Cu-Ag compound CuAg₃ (Pm3̄m), in the PdAg₃ lattice by r²SCAN -> resistivity at 300 K 3.1 μΩ cm
strontium silver zinc silicide SrAgZnSi₂ (I4̄m2) by PBEsol -> resistivity at 300 K 13.8 μΩ cm
V₄InSiC₂ (P6̄m2) by r²SCAN -> resistivity at 300 K 33.7 μΩ cm
Mo-W-Al compound MoWAl (Fmm2) by PBEsol -> resistivity at 300 K 49.8 μΩ cm